Compound, Symmetry, System, Theory, Remark, Result
InAl4BAs6, P3m1, "Sn substituting for In, 1 in 4", r²SCAN, -, unit-cell parameter a 3.976 Å; unit-cell edge length c 19.56 Å; average of the 4 shortest interatomic distances from the doping site 2.585 Å; per-atom volume change ΔV/V_0 -0.021 %
C2O6RbTl, R-3, "neutral Tl_i, 30-atom supercell, referenced to the pure elements", r²SCAN, -, formation energy 1.11 eV
In2IrZn, P63/mmc, "neutral Va_In, 32-atom supercell, referenced to the pure elements", SevenNet-l3i5 (machine-learned potential), -, formation energy -0.70 eV
GaMgPd2Sr, I-4m2, "(100) surface, 6.3 Å thin film", r²SCAN, -, D(E) averaged from about 0.2 eV below to about 0.2 eV above E_F 0.486 states/eV per atom
AsSbY2, P63/mmc, "(11-20) surface, 10.4 Å thin film", HSE06, -, computed E_g 0.00 eV
InAlPSb, Cc, -, SCAN, -, orientationally averaged effective hole mass (harmonic average) 0.176 m_e
Fe2GaRu, F-43m, "neutral Va_Ru, 32-atom host supercell", PBEsol+DMFT, -, maximum long-time d-shell magnetic moment in the paramagnetic phase 2.548 Bohr magnetons; largest instantaneous d-shell magnetic moment 2.778 Bohr magnetons
L12 PtNi3, Pm-3m, "As substituting for Pt, 1 in 8", r²SCAN, "doubtful: the average over energy may be far from the value at the Fermi level itself, and can even change the other way", degree of spin polarisation around E_F -68.79 %
TiNbSi4, C2/m, "W substituting for Nb, 16.7% W", r²SCAN, -, unit-cell parameter a 13.84 Å; b-axis lattice constant 3.518 Å; unit-cell edge length c 7.155 Å; average of the 10 shortest interatomic distances from the doping site 2.676 Å; per-atom volume change ΔV/V_0 -0.418 %
Br5InTl4, I4/m, "(110) surface, 22.0 Å thin film", vdW-DF2, doubtful: it includes the strain energy of another functional's geometry, surface energy σ 0.23 J m-2
CrCsTe2, R-3m, -, r2SCAN+rVV10, doubtful: it includes the strain energy of another functional's geometry, formation energy per atom -0.80 eV/atom
AcCsS2, R3m, "(11-20) surface, 6.6 Å thin film", r²SCAN, -, electron affinity χ 1.47 eV
IrRh6Zn, P4/mmm, "neutral Zn_Rh (next to 2 Ir, 8 Rh and 2 Zn), 32-atom host supercell", r²SCAN, -, average displacement of first-nearest-neighbor atoms away from the defect site 0.004 Å; maximum atomic displacement in the host lattice 0.029 Å
Sn3Ge2S2Se8, P-3m1, "P substituting for S, 1 in 6", optB86b-vdW, -, D(E) averaged from about 0.4 eV below to about 0.4 eV above E_F 0.387 states/eV per atom
NiTi4Zn, P4/mmm, -, PBEsol+DMFT, -, maximum long-time d-shell magnetic moment in the paramagnetic phase 0.126 Bohr magnetons; largest instantaneous d-shell magnetic moment 1.694 Bohr magnetons; quasiparticle mass renormalization 1.205
TaNb2Mn3, P4/mmm, "neutral Nb-on-Ta antisite, 24-atom cell", MS1, -, D(E) averaged from about 0.4 eV below to about 0.4 eV above E_F 0.332 states/eV per atom